With rev-vdW-DF2, we obtain for H2 adsorbed on bare NiAl(110) (coverage 1.08 per nm², intact) a closest bonding distance of adsorbate H to surface Ni of 1.65 Å.